Calculated properties

r²SCAN+rVV10 gives a-Si₀.₂₂C₀.₆₄N₀.₁₄ (2.626 g/cc) (remark: a learned potential made the glass) a minimum thermal conductivity at 300 K (Cahill-Pohl model) of 1.7 W/m·K, a κ_min (Cahill-Pohl, high-T limit) of 2.9 W/m·K, a longitudinal speed of sound of 11.1 km/s and a transverse speed of sound of 6.44 km/s.
r²SCAN+rVV10 predicts that a-Al₂O₃-SiO₂-BaO (34.6 mol% SiO₂ and 7.9 mol% BaO, balance Al₂O₃) (remark: a learned potential made the glass) has a minimum thermal conductivity at 300 K (Cahill-Pohl model) of 1.2 W/m·K, a κ_min (Cahill-Pohl, high-T limit) of 1.5 W/m·K, a longitudinal speed of sound of 6.62 km/s and a transverse speed of sound of 3.78 km/s.
r²SCAN+rVV10 predicts that a-ZrO₂-TeO₂ (35 mol% ZrO₂, balance TeO₂) (remark: a learned potential made the glass) has a minimum thermal conductivity at 300 K (Cahill-Pohl model) of 0.68 W/m·K, a κ_min (Cahill-Pohl, high-T limit) of 0.72 W/m·K, a longitudinal speed of sound of 3.72 km/s and a transverse speed of sound of 2.11 km/s.
r²SCAN+rVV10 gives a-Ta₂O₅-Nb₂O₅-Bi₂O₃ (30 mol% Nb₂O₅ and 14 mol% Bi₂O₃, balance Ta₂O₅) (remark: a learned potential made the glass) a minimum thermal conductivity at 300 K (Cahill-Pohl model) of 0.70 W/m·K, a κ_min (Cahill-Pohl, high-T limit) of 0.74 W/m·K, a longitudinal speed of sound of 3.79 km/s and a transverse speed of sound of 2.08 km/s.
r²SCAN+rVV10 gives a-Al₀.₇₃Hf₀.₂₇O₁.₂₅N₀.₂₆ (remark: a learned potential made the glass) a minimum thermal conductivity at 300 K (Cahill-Pohl model) of 1.2 W/m·K, a κ_min (Cahill-Pohl, high-T limit) of 1.5 W/m·K, a longitudinal speed of sound of 6.33 km/s and a transverse speed of sound of 3.47 km/s.
r²SCAN+rVV10 predicts that a-La₂O₃-Nb₂O₅-ZrO₂-HfO₂ (33.3 mol% ZrO₂, 19 mol% Nb₂O₅ and 7.9 mol% HfO₂, balance La₂O₃) (remark: a learned potential made the glass) has a minimum thermal conductivity at 300 K (Cahill-Pohl model) of 0.81 W/m·K, a κ_min (Cahill-Pohl, high-T limit) of 0.88 W/m·K, a longitudinal speed of sound of 4.77 km/s and a transverse speed of sound of 2.37 km/s.
r²SCAN+rVV10 predicts that a-Al₀.₇Si₀.₃O₀.₈₄N₀.₅₄ (remark: a learned potential made the glass) has a minimum thermal conductivity at 300 K (Cahill-Pohl model) of 1.5 W/m·K, a κ_min (Cahill-Pohl, high-T limit) of 2.1 W/m·K, a longitudinal speed of sound of 8.76 km/s and a transverse speed of sound of 4.88 km/s.
r²SCAN+rVV10 gives amorphous Hf85Al15 oxynitride with 13% N (remark: a learned potential made the glass) a minimum thermal conductivity at 300 K (Cahill-Pohl model) of 0.93 W/m·K, a κ_min (Cahill-Pohl, high-T limit) of 1.0 W/m·K, a longitudinal speed of sound of 4.81 km/s and a transverse speed of sound of 2.54 km/s.
r²SCAN+rVV10 predicts that a-Ta₂O₅-HfO₂-Al₂O₃ (44.2 mol% Ta₂O₅ and 10.9 mol% Al₂O₃, balance HfO₂) (remark: a learned potential made the glass) has a minimum thermal conductivity at 300 K (Cahill-Pohl model) of 0.83 W/m·K, a κ_min (Cahill-Pohl, high-T limit) of 0.90 W/m·K, a longitudinal speed of sound of 4.26 km/s and a transverse speed of sound of 2.35 km/s.
r²SCAN+rVV10 gives amorphous Zr36Ta30Ge22Te12 oxide (remark: a learned potential made the glass) a minimum thermal conductivity at 300 K (Cahill-Pohl model) of 0.84 W/m·K, a κ_min (Cahill-Pohl, high-T limit) of 0.91 W/m·K, a longitudinal speed of sound of 4.48 km/s and a transverse speed of sound of 2.47 km/s.
r²SCAN+rVV10 gives a-Te₈₄Ga₉Ge₇ (remark: a learned potential made the glass; its conductivities tend to be high) a minimum thermal conductivity at 300 K (Cahill-Pohl model) of 0.23 W/m·K, a κ_min (Cahill-Pohl, high-T limit) of 0.24 W/m·K, a longitudinal speed of sound of 2.20 km/s and a transverse speed of sound of 1.19 km/s.
r²SCAN+rVV10 gives a-ZrO₂-TiO₂ (39 mol% TiO₂, balance ZrO₂) (remark: a learned potential made the glass) a minimum thermal conductivity at 300 K (Cahill-Pohl model) of 1.2 W/m·K, a κ_min (Cahill-Pohl, high-T limit) of 1.4 W/m·K, a longitudinal speed of sound of 6.38 km/s and a transverse speed of sound of 3.30 km/s.